Calculated properties

| Compound | Space group | System | Theory | Remark | Result |
|---|---|---|---|---|---|
| aqueous reaction H7F2N3Si3 (SMILES F[Si]1(F)N[SiH2]N[SiH2]N1) + H2O → SiF2(OH)(NHSiH2NHSiH2NH2) | - | 1 M in pure H2O, no dissociation, no explicit solvent waters | DLPNO-CCSD(T)/CBS//B3LYP-D4 plus ωB97M-V/SMD solvation | checked against only a few measurements | reaction Gibbs energy Δ_rG at 25 °C -24.8 kJ/mol |
| gas-phase reaction CH3CH(CH3)OH → CH3CHCH2 + H2O | - | - | r2SCAN+rVV10//PBE0-D3(BJ) | not checked against measurements | reaction enthalpy Δ_rH at T = 298 K 64.6 kJ/mol |
| CF2 adsorbed on the clean Cu(111) surface | - | non-dissociative adsorption, θ = 1.14 nm⁻² | vdW-DF2 | the same calculation in r2SCAN+rVV10 missed its lab check | ΔE_ads (negative means binding) -1.00 eV |
| Sc-doped polar orthorhombic ZrO2 (Pca2₁) with Sc on 6.25% of cation sites and charge-compensating vacancies on 1.56% of O sites | - | (001) film, +2% biaxial strain, one Zr30Sc2O63 SQS | r2SCAN+rVV10 | not checked against measurements | a-axis lattice parameter 5.365 Å; b-axis lattice parameter 5.161 Å; lattice parameter c 5.035 Å |
| bare Ru(0001) slab | - | bis(ethylcyclopentadienyl)ruthenium adsorbed on a full inhibitor layer of bis(dimethylamino)dimethylsilane (bound by SiMe2(NMe2)2 → SiC6H17N2* + ½ H2; 1.9 per nm²), slab cell with a surface area of 1.57 nm² | optB88-vdW//r2SCAN+rVV10 | not checked against measurements | energy of molecular adsorption, with negative values meaning bound -0.90 eV |
| InP | - | Mg_i defect, defects of charge +2 at 1 × 10²⁰ cm⁻³, no scattering by free electrons or holes | r2SCAN + T-matrix and Boltzmann transport | this method missed its lab check on dopants that give free carriers; the defect's scattering is probably a little low | average inverse relaxation time for phonon-defect scattering at 0.5 THz (force-constant change ΔK only) 0.014 ns⁻¹; average inverse relaxation time for phonon-defect scattering at 1 THz (force-constant change ΔK only) 0.52 ns⁻¹; average inverse relaxation time for phonon-defect scattering at 1.5 THz (force-constant change ΔK only) 11 ns⁻¹; average inverse relaxation time for phonon-defect scattering at 2 THz (force-constant change ΔK only) 58 ns⁻¹; average inverse relaxation time for phonon-defect scattering at 3 THz (force-constant change ΔK only) 81 ns⁻¹ |
| NH2 adsorbed on NH-precovered Rh(111) with 4.0 NH per nm² | - | lateral cell area: 1.01 nm² | rev-vdW-DF2 | - | q_ads (Bader) -0.25 e; change in surface work function after adsorption -0.35 eV; ω_max of the adsorbate (harmonic) 3433 1/cm |
| Σ7 (41-50) twin boundary in WC-type TaN | - | - | PBEsol + Landauer transport | the same calculation in r2SCAN missed its lab check on pure metals' clean boundaries; a lower structure may exist; sensitive to the cell, as the crystal has few channels | specific resistance 94.0 fΩ m²; mean electron reflection probability 81.0 %; conductance per area from the Landauer formula 0.008618 ×10¹⁵ S/m² |
| pre-reaction adduct of MoO2Br2 and Si(OH)(NH2)3 on the gas-phase pathway to MoO(OSi(NH2)3)(OH)Br2 | - | singlet; second reactant: a molecular model of a silanol on nitride; surface modeled: silicon nitride | PBE0-D3(BJ)//ωB97X-D3(BJ) | not checked against measurements | enthalpy minus the summed enthalpies of the isolated reactants, all at 298 K -82.3 kJ/mol |
| gas-phase dissociative electron attachment e⁻ + GeF(dmamp) → GeF + dmamp⁻ | - | dmamp: 1-dimethylamino-2-methyl-2-propoxo | PBE0-D3(BJ)//ωB97X-D3(BJ) | not checked against measurements | thermochemical threshold at 0 K 2.78 eV |
| an isolated pair of neutral In and Bi atoms | - | lowest electronic state found, relative to the separate atoms | scalar-relativistic ωB97M-V | not checked against measurements; lacks spin-orbit coupling, which matters here | pair interaction energy at an interatomic distance of 1.2 Å 146.8 eV; pair interaction energy at an interatomic distance of 1.3 Å 94.83 eV; pair interaction energy at an interatomic distance of 1.4 Å 61.69 eV; pair interaction energy at an interatomic distance of 1.5 Å 40.29 eV; pair interaction energy at an interatomic distance of 1.6 Å 26.31 eV; pair interaction energy at an interatomic distance of 1.8 Å 10.91 eV |
| otherwise H-covered Si(001) with a (2×1) reconstruction | - | reaction CH3* + H* → CH4(g) (recombinative desorption) at the two atoms of one dimer (Si-CH3 and Si-H), lateral cell area of 2.36 nm² | HSE06-D3(BJ)//r2SCAN+rVV10 with a ωB97M-V cluster correction | not checked against measurements | E_rxn to fully separated products 2.08 eV; pre-desorption reaction energy (to adsorbed products) 1.88 eV; desorption energy of the gaseous product 0.20 eV |
| amorphous In-Zn-O with In:Zn = 1:5 | - | O atom (of those within 4 Å) whose 1s level changes most at an O vacancy holding one H (charge -1; with two electrons trapped on metals) | LAK ΔSCF on r2SCAN geometries | not checked against measurements; a learned potential made the glass; without the cell's charged background, about 0.2 eV higher per unit of positive charge; most sites may ionize in a larger cell; most sites are probably less stable than at charge +1 | O 1s core-level shift (CLS) averaged over 5 sites and referenced to the mean O binding energy in the defect-free film -0.44 eV; XPS binding-energy shift of O 1s from the oxygen average in the defect-free film (lowest value among 5 sites) -0.84 eV; XPS binding-energy shift of O 1s from the oxygen average in the defect-free film (highest value among 5 sites) -0.13 eV |
| amorphous In-Zn oxide (In:Zn = 1:3) | - | O atom (bonded to 3 In and 2 Zn; to 2 In and 2 Zn without the defect; 3.31 Å from the defect) at interstitial H (charge -1; as H on metal; nearest metals Zn at 1.6 Å, Zn at 1.9 Å, In at 2.9 Å, Zn at 3.0 Å and Zn at 3.0 Å) | HSE06 on r2SCAN geometries | such values missed their lab check; a learned potential made the glass; usually not the lowest form at this charge | nuclear quadrupole coupling constant C_Q of ¹⁷O -2.25 MHz |
| InGaZnO4 in the amorphous phase | - | Ga atom (bonded to 4 O; to 6 O without the defect; 2.34 Å from the defect) at an O vacancy (charge +2; the missing O was bonded to 3 In and 1 Ga; nearest metals In at 2.1 Å, Ga at 2.3 Å, In at 2.5 Å, In at 3.0 Å and Ga at 3.3 Å) | HSE06 on r2SCAN geometries | such values missed their lab check; a learned potential made the glass; includes a lasting rearrangement of the glass | ⁷¹Ga NMR quadrupolar coupling parameter C_Q -21.1 MHz |
| amorphous Al2O3 on amorphous SiO2 | - | Si atom (bonded to 3 O at 1.63 to 1.71 Å and 1 Al at 2.39 Å; 1.5 Å from the defect's centre; 0.3 Å into the amorphous Al2O3 from the interface) at an O vacancy (charge 0; 0.6 Å into the amorphous Al2O3 from the interface) in a stack | r2SCAN ΔSCF on HSE06 geometries | atoms' shifts narrowly missed their lab check; one small model of the interface; the frozen core made Si's shifts 12% too large in test molecules | Si 2p core-level shift relative to the same atom in the defect-free structure -0.96 eV |
| In-Ga-Zn oxide (amorphous, 2:1:1 metal atomic ratio) | - | O atom (neighbours Ga at 1.86 Å (which has 4 O), In at 2.25 Å (4 O), Zn at 2.25 Å (4 O), In at 2.29 Å (6 O); 2.45 Å from the defect) at an O vacancy (charge 0; the missing O was bonded to 1 In, 1 Ga and 1 Zn; nearest metals Ga at 1.5 Å, In at 1.7 Å, Zn at 2.0 Å, Ga at 3.1 Å and Zn at 3.5 Å) | LAK ΔSCF on r2SCAN geometries | not checked against measurements; a learned potential made the glass | oxygen 1s core-level binding energy minus its mean value in the film without defects 0.16 eV |
| amorphous In-Ga-Zn oxide (In:Ga:Zn = 1:3:2) | - | O atom (of a hydroxyl; neighbours Ga at 1.90 Å (which has 4 O), Ga at 1.96 Å (4 O); H at 0.995 Å; 0.99 Å from the defect) at an O vacancy holding two H (charge +2; as one H on metal and a hydroxyl; the missing O was bonded to 2 In and 1 Ga; nearest metals Ga at 1.9 Å, In at 2.1 Å, In at 2.2 Å, Ga at 3.2 Å and Ga at 3.2 Å) | HSE06 on r2SCAN geometries | such values missed their lab check; a learned potential made the glass | nuclear quadrupole coupling constant C_Q of ¹⁷O 6.48 MHz; asymmetry η_Q of the quadrupole coupling tensor 0.36 |
| CaNiIn4 | Cmcm | r2SCAN structure, axes a < c < b | PBEsol | - | resistivity–mean free path product for transport along a, constant-λ approximation 12.4 ×10⁻¹⁶ Ω m²; ρλ along the b axis at constant λ 20.5 ×10⁻¹⁶ Ω m²; product of bulk resistivity and electron mean free path for current along c, with constant mean free path 16.4 ×10⁻¹⁶ Ω m²; ρ·λ (constant-MFP model, with ρ taken as 3/Tr σ) 15.7 ×10⁻¹⁶ Ω m² |
| ZrP2 | Pnma, No. 62 | at the r2SCAN equilibrium geometry, lattice constants ordered b < a < c | r2SCAN with spin–orbit coupling + Boltzmann transport with a constant mean free path | the same calculation in r2SCAN missed its lab check; the mean Hall coefficient's sign depends on the scattering that is assumed; so anisotropic that a polycrystal's value can lie far from the mean | ordinary R_H (B ∥ a, B → 0, 295 K) 21.7 ×10⁻¹⁰ m³/C; low-field Hall coefficient R_0 for H ∥ b at T = 295 K -42.9 ×10⁻¹⁰ m³/C; ordinary Hall coefficient R_0 in the low-field limit (T = 295 K, H ∥ c, negative for electrons) -1.25 ×10⁻¹⁰ m³/C; orientationally averaged weak-field ordinary Hall coefficient at 295 K -7.48 ×10⁻¹⁰ m³/C |
| (10-10)-oriented wurtzite ZnO with 4.5 HBr/nm² adsorbed on a previously adsorbate-free surface | - | removal of one surface atom as ZnBr2(g), A = 1.34 nm² per surface cell | HSE06//r2SCAN+rVV10 | not checked against measurements; an upper bound | removal energy of the most easily removed site found, with surface species providing any ligands 2.63 eV |
| reaction Mo((CH3)3CN)2(CH3)Cl* + H* → Mo((CH3)3CN)2Cl* + CH4* on Mo(110) | - | - | harmonic transition-state theory on r2SCAN+rVV10//rev-vdW-DF2 | the same calculation in rev-vdW-DF2 missed its lab check on barriers; further bonds break past the saddle | base-10 logarithm of the per-site reverse rate constant in s⁻¹ at 300 °C and unit coverages 5.1 |
| gas-phase dissociative electron attachment e⁻ + RuCpEt(CO) → RuEt(CO)⁻ + Cp | - | - | ωB97M-V//ωB97X-D3(BJ) | not checked against measurements; a ground state's spin is unsure | thermochemical threshold at 0 K 3.41 eV |
| Cl atom loss from gaseous MoCl4(OH) to form MoCl3(OH) | - | - | PBE0-D3(BJ)//ωB97X-D3(BJ) | not checked against measurements | BDE at 0 K 2.23 eV |